| formula | functional | remark | energy relative to the lonsdaleite phase [meV atom⁻¹] |
|---|---|---|---|
| Si-III | RPBE | doubtful: it includes the strain energy of another functional's geometry | 164.9 |